First-principles data

harmonic transition-state theory on optB88-vdW//rev-vdW-DF2 run on conversion of the ring substituent C(CH2)(CH3) to C(CH)(CH3) in adsorbed cyclo[C(C(CH2)(CH3))CHCHC(CH3)(O)CHCH], with release of H* onto Ru(10-11) (remark: the same calculation in rev-vdW-DF2 missed its lab check on barriers) finished: 300 °C reverse rate constant per site at unit coverages, log10(k/s⁻¹) = 6.1